First-principles data

[PBEsol + transition-state theory with r²SCAN vibrations] vanadium disilicide (VSi₂) in P6₂22, #180, Si excess of 0.2 at.% (remark: the same calculation in r2SCAN missed its lab check on diffusion in compounds; leaves out a mechanism that could be faster; a lower path may exist): Arrhenius activation energy at 300 °C of the net-transport (not tracer) diffusivity of whole formula units (in the basal plane) = 4.55 eV, log10 of the net-transport (not tracer) diffusivity of whole formula units in cm²/s at 100 °C (in the basal plane) = -64.8, log10 of the net-transport (not tracer) diffusivity of whole formula units in cm²/s at 300 °C (in the basal plane) = -43.2, log10 of the net-transport (not tracer) diffusivity of whole formula units in cm²/s at 400 °C (in the basal plane) = -37.2
[r²SCAN + transition-state theory with r²SCAN vibrations] NiAl₃ in Pnma, #62, Al excess of 0.2 at.% (remark: this method missed its lab check on diffusion in compounds; leaves out a mechanism that could be faster; a lower path may exist): Arrhenius activation energy at 300 °C of the net-transport (not tracer) diffusivity of whole formula units (along a) = 2.70 eV, log10 of the net-transport (not tracer) diffusivity of whole formula units in cm²/s at 100 °C (along a) = -37.9, log10 of the net-transport (not tracer) diffusivity of whole formula units in cm²/s at 300 °C (along a) = -25.1, log10 of the net-transport (not tracer) diffusivity of whole formula units in cm²/s at 400 °C (along a) = -21.6, prefactor of the net-transport (not tracer) diffusivity of whole formula units (along a) = 0.04 cm²/s, activation volume of the net-transport (not tracer) diffusivity of whole formula units (along a) = 0.51 atomic volumes
[RPBE + transition-state theory with r²SCAN vibrations] hafnium monosilicide (HfSi) in Pnma, #62, Hf excess of 0.2 at.% (remark: the same calculation in r2SCAN missed its lab check on diffusion in compounds; a lower path may exist): Arrhenius activation energy at 300 °C of the net-transport (not tracer) diffusivity of whole formula units (along a) = 3.19 eV, log10 of the net-transport (not tracer) diffusivity of whole formula units in cm²/s at 100 °C (along a) = -47.8, log10 of the net-transport (not tracer) diffusivity of whole formula units in cm²/s at 300 °C (along a) = -32.2, log10 of the net-transport (not tracer) diffusivity of whole formula units in cm²/s at 400 °C (along a) = -28.1
[PBEsol + transition-state theory with r²SCAN vibrations] Ni2Si in Pnma, stoichiometric crystal (remark: the same calculation in r2SCAN missed its lab check on diffusion in compounds; a lower path may exist): Arrhenius activation energy at 300 °C of the net-transport (not tracer) diffusivity of whole formula units (along a) = 2.93 eV, log10 of the net-transport (not tracer) diffusivity of whole formula units in cm²/s at 100 °C (along a) = -41.3, log10 of the net-transport (not tracer) diffusivity of whole formula units in cm²/s at 300 °C (along a) = -27.5, log10 of the net-transport (not tracer) diffusivity of whole formula units in cm²/s at 400 °C (along a) = -23.6
[RPBE + transition-state theory with r²SCAN vibrations] NiSi2 in Fm-3m, 0.2 at.% excess Ni (remark: the same calculation in r2SCAN missed its lab check on diffusion in compounds; which defect holds an off-stoichiometry is unsure; leaves out a mechanism that could be faster): Arrhenius activation energy at 300 °C of the net-transport (not tracer) diffusivity of whole formula units = 1.74 eV, log10 of the net-transport (not tracer) diffusivity of whole formula units in cm²/s at 100 °C = -28.6, log10 of the net-transport (not tracer) diffusivity of whole formula units in cm²/s at 300 °C = -20.4, log10 of the net-transport (not tracer) diffusivity of whole formula units in cm²/s at 400 °C = -18.1
[RPBE + transition-state theory with r²SCAN vibrations] CaAl₄ in I4/mmm, #139, Al excess of 0.2 at.% (remark: the same calculation in r2SCAN missed its lab check on diffusion in compounds; a lower path may exist): Arrhenius activation energy at 300 °C of the net-transport (not tracer) diffusivity of whole formula units (in the basal plane) = 1.62 eV, log10 of the net-transport (not tracer) diffusivity of whole formula units in cm²/s at 100 °C (in the basal plane) = -28.7, log10 of the net-transport (not tracer) diffusivity of whole formula units in cm²/s at 300 °C (in the basal plane) = -21.1, log10 of the net-transport (not tracer) diffusivity of whole formula units in cm²/s at 400 °C (in the basal plane) = -18.9
[PBEsol + transition-state theory with r²SCAN vibrations] Al₃Ni₅ in Cmmm, #65, 0.2 atomic percent excess aluminum, in the setting with a shorter than b (remark: the same calculation in r2SCAN missed its lab check on diffusion in compounds; a lower path may exist): Arrhenius activation energy at 300 °C of the net-transport (not tracer) diffusivity of whole formula units (along a) = 3.04 eV, log10 of the net-transport (not tracer) diffusivity of whole formula units in cm²/s at 100 °C (along a) = -43.8, log10 of the net-transport (not tracer) diffusivity of whole formula units in cm²/s at 300 °C (along a) = -29.5, log10 of the net-transport (not tracer) diffusivity of whole formula units in cm²/s at 400 °C (along a) = -25.5
[r²SCAN + transition-state theory with r²SCAN vibrations] vanadium trialuminide (Al₃V) in I4/mmm, #139, D0_22-ordered, no deviation from stoichiometry (remark: this method missed its lab check on diffusion in compounds; uses lower magnetic states in which it wasn't relaxed; a lower path may exist): Arrhenius activation energy at 300 °C of the net-transport (not tracer) diffusivity of whole formula units (in the basal plane) = 4.21 eV, log10 of the net-transport (not tracer) diffusivity of whole formula units in cm²/s at 100 °C (in the basal plane) = -56.4, log10 of the net-transport (not tracer) diffusivity of whole formula units in cm²/s at 300 °C (in the basal plane) = -36.6, log10 of the net-transport (not tracer) diffusivity of whole formula units in cm²/s at 400 °C (in the basal plane) = -31.1, prefactor of the net-transport (not tracer) diffusivity of whole formula units (in the basal plane) = 3 cm²/s, activation volume of the net-transport (not tracer) diffusivity of whole formula units (in the basal plane) = 1.61 atomic volumes
[RPBE + transition-state theory with r²SCAN vibrations] pentatitanium trisilicide (Ti₅Si₃) in P6₃/mcm, #193, exactly stoichiometric (remark: the same calculation in r2SCAN missed its lab check on diffusion in compounds; a lower path may exist): Arrhenius activation energy at 300 °C of the net-transport (not tracer) diffusivity of whole formula units (in the basal plane) = 5.80 eV, log10 of the net-transport (not tracer) diffusivity of whole formula units in cm²/s at 100 °C (in the basal plane) = -75.7, log10 of the net-transport (not tracer) diffusivity of whole formula units in cm²/s at 300 °C (in the basal plane) = -48.4, log10 of the net-transport (not tracer) diffusivity of whole formula units in cm²/s at 400 °C (in the basal plane) = -40.8
[r²SCAN + transition-state theory with r²SCAN vibrations] rhodium silicide (RhSi) in Pnma, #62, Si excess of 0.2 at.% (remark: this method missed its lab check on diffusion in compounds; a lower path may exist): Arrhenius activation energy at 300 °C of the net-transport (not tracer) diffusivity of whole formula units (along c) = 2.92 eV, log10 of the net-transport (not tracer) diffusivity of whole formula units in cm²/s at 100 °C (along c) = -44.3, log10 of the net-transport (not tracer) diffusivity of whole formula units in cm²/s at 300 °C (along c) = -30.5, log10 of the net-transport (not tracer) diffusivity of whole formula units in cm²/s at 400 °C (along c) = -26.7, prefactor of the net-transport (not tracer) diffusivity of whole formula units (along c) = 2e-05 cm²/s, activation volume of the net-transport (not tracer) diffusivity of whole formula units (along c) = 1.20 atomic volumes
[RPBE + transition-state theory with r²SCAN vibrations] zirconium trialuminide (Al₃Zr) in I4/mmm, #139, D0_23 structure, 0.2 at.% excess Zr (remark: the same calculation in r2SCAN missed its lab check on diffusion in compounds; may not be converged with the cell's size; a lower path may exist): Arrhenius activation energy at 300 °C of the net-transport (not tracer) diffusivity of whole formula units (along c) = 3.09 eV, log10 of the net-transport (not tracer) diffusivity of whole formula units in cm²/s at 100 °C (along c) = -44.2, log10 of the net-transport (not tracer) diffusivity of whole formula units in cm²/s at 300 °C (along c) = -29.6, log10 of the net-transport (not tracer) diffusivity of whole formula units in cm²/s at 400 °C (along c) = -25.6
[RPBE + transition-state theory with r²SCAN vibrations] CaSi in Cmcm, stoichiometric crystal (remark: the same calculation in r2SCAN missed its lab check on diffusion in compounds; a lower path may exist): Arrhenius activation energy at 300 °C of the net-transport (not tracer) diffusivity of whole formula units (along a) = 2.82 eV, log10 of the net-transport (not tracer) diffusivity of whole formula units in cm²/s at 100 °C (along a) = -38.1, log10 of the net-transport (not tracer) diffusivity of whole formula units in cm²/s at 300 °C (along a) = -24.8, log10 of the net-transport (not tracer) diffusivity of whole formula units in cm²/s at 400 °C (along a) = -21.1
[PBEsol + transition-state theory with r²SCAN vibrations] LuAl₂ in Fd3̄m, #227, Lu excess of 0.2 at.% (remark: the same calculation in r2SCAN missed its lab check on diffusion in compounds; a lower path may exist): Arrhenius activation energy at 300 °C of the net-transport (not tracer) diffusivity of whole formula units = 1.86 eV, log10 of the net-transport (not tracer) diffusivity of whole formula units in cm²/s at 100 °C = -29.0, log10 of the net-transport (not tracer) diffusivity of whole formula units in cm²/s at 300 °C = -20.2, log10 of the net-transport (not tracer) diffusivity of whole formula units in cm²/s at 400 °C = -17.8
[RPBE + transition-state theory with r²SCAN vibrations] palladium silicide (Pd₂Si) in P6̄2m, #189, Si excess of 0.2 at.% (remark: the same calculation in r2SCAN missed its lab check on diffusion in compounds; a lower path may exist; the crystal distorts easily, so it may depend on the cell): Arrhenius activation energy at 300 °C of the net-transport (not tracer) diffusivity of whole formula units (in the basal plane) = 2.12 eV